With HSE06+D3, we obtain for tellurium dioxide in #26 a density ρ of 5.668 g cm⁻³, an average distance from each atom to its closest neighbor of 1.863 Å, a cell parameter a of 5.328 Å, a lattice constant b of 4.367 Å, a length of lattice vector c of 8.039 Å and a ⟨d⟩ from the Te site to its 3 NNs of 1.895 Å. Experiment gives TeO2 (paratellurite, P41212) a density of 5.9 g/cm³ (single crystal, 293 K).
Calculations on La2Au3Si in Pmm2 with r2SCAN yield a density ρ of 10.35 g cm⁻³, an average distance from each atom to its closest neighbor of 2.789 Å, a cell parameter a of 4.020 Å, a lattice constant b of 4.432 Å, a length of lattice vector c of 8.073 Å and a ⟨d⟩ from the La site to its 12 NNs of 3.308 Å.
With r2SCAN, we obtain for ZrMo2CN2 in Imm2 a density ρ of 8.064 g cm⁻³, an average distance from each atom to its closest neighbor of 2.142 Å, a cell parameter a of 3.113 Å, a lattice constant b of 4.336 Å, a length of lattice vector c of 9.860 Å and a ⟨d⟩ from the Mo site to its 6 NNs of 2.249 Å.
With r2SCAN, we obtain for CaAs2 in Cmcm a density ρ of 4.675 g cm⁻³, an average distance from each atom to its closest neighbor of 2.802 Å, a cell parameter a of 4.214 Å, a lattice constant b of 16.79 Å, a length of lattice vector c of 3.814 Å and a shortest Ca–X distance (X any atom) of 3.035 Å.
Calculations on Ba3Sc2Cu2O5Te2 in I4/mmm with HSE06 yield a density ρ of 6.133 g cm⁻³, an average distance from each atom to its closest neighbor of 2.387 Å, a cell parameter a of 4.231 Å, a length of lattice vector c of 29.16 Å and a ⟨d⟩ from the Te site to its 4 NNs of 2.654 Å.
With PBEsol, we obtain for Ca2CrO6Sb in #12 a density ρ of 5.078 g cm⁻³, an average distance from each atom to its closest neighbor of 2.040 Å, a cell parameter a of 9.394 Å, a lattice constant b of 5.450 Å, a length of lattice vector c of 5.476 Å and an interaxial angle β in the conventional cell of 125.3 deg.
With r2SCAN, we obtain for Sc6Tl2InS3 in C2/m a density ρ of 5.869 g cm⁻³, an average distance from each atom to its closest neighbor of 2.678 Å, a cell parameter a of 6.222 Å, a lattice constant b of 10.78 Å, a length of lattice vector c of 7.785 Å and an interaxial angle β in the conventional cell of 105.4 deg.
With r2SCAN, we obtain for scandium niobate in #88 a density ρ of 5.113 g cm⁻³, an average distance from each atom to its closest neighbor of 1.930 Å, a cell parameter a of 4.996 Å, a length of lattice vector c of 10.50 Å and an average distance d_avg from Sc to the 8 nearest atoms of 2.227 Å.
Calculations on K2LiNaTe4Zn2 in #21 with r2SCAN yield a density ρ of 4.132 g cm⁻³, an average distance from each atom to its closest neighbor of 2.942 Å, a cell parameter a of 6.339 Å, a lattice constant b of 15.00 Å, a length of lattice vector c of 6.334 Å and an average distance d_avg from Li to the 4 nearest atoms of 2.700 Å.
With HSE06, we obtain for PSbSiZn in #24 a density ρ of 4.432 g cm⁻³, an average distance from each atom to its closest neighbor of 2.397 Å, a cell parameter a of 5.673 Å, a lattice constant b of 5.785 Å, a length of lattice vector c of 11.24 Å and an average distance d_avg from Sb to the 4 nearest atoms of 2.569 Å.
With PBEsol, we obtain for AgCdTi4 in #123 a density ρ of 6.657 g cm⁻³, an average distance from each atom to its closest neighbor of 2.801 Å, a cell parameter a of 2.845 Å, a length of lattice vector c of 12.69 Å and a ⟨d⟩ from the Cd site to its 12 NNs of 3.003 Å.
Calculations on AgNiSi6Sr2 in #38 with r2SCAN yield a density ρ of 4.598 g cm⁻³, an average distance from each atom to its closest neighbor of 2.532 Å, a cell parameter a of 6.116 Å, a lattice constant b of 6.077 Å, a length of lattice vector c of 9.918 Å and an average distance d_avg from Ag to the 5 nearest atoms of 2.583 Å.
With r2SCAN, we obtain for AlPS2Se2 in #1 a density ρ of 3.118 g cm⁻³, an average distance from each atom to its closest neighbor of 2.148 Å, a cell parameter a of 5.769 Å, a lattice constant b of 5.779 Å, a length of lattice vector c of 5.953 Å and a ⟨d⟩ from the Al site to its 4 NNs of 2.343 Å.
Calculations on LiTi in #129 with r2SCAN yield a density ρ of 2.437 g cm⁻³, an average distance from each atom to its closest neighbor of 2.787 Å and a cell parameter a of 2.829 Å.
Calculations on BCa3O3P in #194 with r2SCAN yield a density ρ of 2.658 g cm⁻³, an average distance from each atom to its closest neighbor of 1.954 Å, a cell parameter a of 5.052 Å, a length of lattice vector c of 11.87 Å and an average Ca-site bond length (first coordination sphere) of 2.431 Å.
Calculations on Ga3MgSr in #119 with r2SCAN yield a density ρ of 4.854 g cm⁻³, an average distance from each atom to its closest neighbor of 2.766 Å, a cell parameter a of 4.383 Å, a length of lattice vector c of 11.44 Å and an average Ga-site bond length (first coordination sphere) of 2.684 Å.
With PBEsol, we obtain for CuPd2V in #123 a density ρ of 10.20 g cm⁻³, an average distance from each atom to its closest neighbor of 2.638 Å, a cell parameter a of 2.713 Å, a length of lattice vector c of 7.243 Å and a ⟨d⟩ from the Cu site to its 12 NNs of 2.663 Å.
With r2SCAN, we obtain for BrInO4P2 in #123 a density ρ of 5.086 g cm⁻³, an average distance from each atom to its closest neighbor of 2.139 Å, a cell parameter a of 3.504 Å, a length of lattice vector c of 8.526 Å and a ⟨d⟩ from the P site to its 4 NNs of 1.946 Å.
Calculations on ZnZr3 in #59 with r2SCAN yield a density ρ of 6.782 g cm⁻³, an average distance from each atom to its closest neighbor of 2.991 Å, a cell parameter a of 5.083 Å, a lattice constant b of 5.997 Å, a length of lattice vector c of 5.447 Å and a ⟨d⟩ from the Zn site to its 12 NNs of 3.078 Å.
Calculations on Ba2CaB2Se5S in P1 with HSE06 yield a density ρ of 4.236 g cm⁻³, an average distance from each atom to its closest neighbor of 2.253 Å, a cell parameter a of 6.820 Å, a lattice constant b of 6.870 Å, a length of lattice vector c of 8.293 Å and an average S nearest-neighbor distance of 1.805 Å.
Calculations on Ca3MgO4 in #65 with r2SCAN yield a density ρ of 3.384 g cm⁻³, an average distance from each atom to its closest neighbor of 2.301 Å, a cell parameter a of 6.617 Å, a lattice constant b of 9.348 Å, a length of lattice vector c of 3.309 Å and a ⟨d⟩ from the Ca site to its 6 NNs of 2.364 Å.
Calculations on AgCuMnSiTe4 in #82 with HSE06 yield a density ρ of 5.417 g cm⁻³, an average distance from each atom to its closest neighbor of 2.605 Å, a cell parameter a of 6.208 Å, a length of lattice vector c of 12.17 Å and a ⟨d⟩ from the Mn site to its 4 NNs of 2.797 Å.
Calculations on Se2Te2WZr in #10 with r2SCAN+rVV10 yield a density ρ of 7.566 g cm⁻³, an average distance from each atom to its closest neighbor of 2.661 Å, a cell parameter a of 6.260 Å, a lattice constant b of 3.651 Å, a length of lattice vector c of 6.621 Å and an interaxial angle β in the conventional cell of 93.39 deg.
Calculations on Nb3Ru6Ta in #38 with r2SCAN yield a density ρ of 11.33 g cm⁻³, an average distance from each atom to its closest neighbor of 2.619 Å, a cell parameter a of 4.490 Å, a lattice constant b of 4.490 Å, a length of lattice vector c of 15.50 Å and an average distance d_avg from Ta to the 8 nearest atoms of 2.685 Å.
With r2SCAN, we obtain for NbRh4Sn2V in #65 (remark: not the ground state) a density ρ of 10.47 g cm⁻³, an average distance from each atom to its closest neighbor of 2.769 Å, a cell parameter a of 5.830 Å, a lattice constant b of 7.413 Å, a length of lattice vector c of 5.817 Å and an average distance d_avg from V to the 12 nearest atoms of 2.819 Å.
Calculations on AlGaTe3 in #36 with r2SCAN+D3(BJ) yield a density ρ of 5.443 g cm⁻³, an average distance from each atom to its closest neighbor of 2.631 Å, a cell parameter a of 4.103 Å, a lattice constant b of 21.21 Å, a length of lattice vector c of 6.724 Å and an average distance d_avg from Te to the 3 nearest atoms of 2.722 Å.
Calculations on isoferroplatinum (FePt3) ((001) plane strained biaxially by +1.6%) with r2SCAN (remark: not the ground state) yield a density ρ of 17.89 g cm⁻³, an average distance from each atom to its closest neighbor of 2.745 Å, a smallest first-neighbour distance of platinum of 2.745 Å, a longest Pt–X distance (X = first-shell neighbor) of 2.794 Å and an εzz (z normal to the (001) plane) of -2.008 %. In experiments on unstrained FePt3 (isoferroplatinum, Pm-3m), the density is 18.41 g/cm³ (calculated from X-ray cell).
With r2SCAN+rVV10, we obtain for Br3IOTlW in #8 a density ρ of 6.734 g cm⁻³, an average distance from each atom to its closest neighbor of 2.484 Å, a cell parameter a of 13.30 Å, a lattice constant b of 3.785 Å, a length of lattice vector c of 7.965 Å and an interaxial angle β in the conventional cell of 108.5 deg.
Calculations on Zn6SnO8 in Fm-3m with r2SCAN yield a density ρ of 6.646 g cm⁻³, an average distance from each atom to its closest neighbor of 2.104 Å, a cell parameter a of 8.612 Å and a ⟨d⟩ from the Sn site to its 6 NNs of 2.048 Å.
Calculations on MnS4SnTl2 in #121 with r2SCAN yield a density ρ of 5.790 g cm⁻³, an average distance from each atom to its closest neighbor of 2.638 Å, a cell parameter a of 7.892 Å, a length of lattice vector c of 6.545 Å and a ⟨d⟩ from the S site to its 2 NNs of 2.443 Å.
With PBEsol, we obtain for Bi2CdEu2 in #36 a density ρ of 8.909 g cm⁻³, an average distance from each atom to its closest neighbor of 3.075 Å, a cell parameter a of 4.857 Å, a lattice constant b of 17.67 Å, a length of lattice vector c of 7.248 Å and an average Eu-site bond length (first coordination sphere) of 3.502 Å.
Calculations on AlGaO4Rb2 in #82 with r2SCAN yield a density ρ of 4.324 g cm⁻³, an average distance from each atom to its closest neighbor of 2.058 Å, a cell parameter a of 5.692 Å, a length of lattice vector c of 7.864 Å and a ⟨d⟩ from the Rb site to its 4 NNs of 2.906 Å.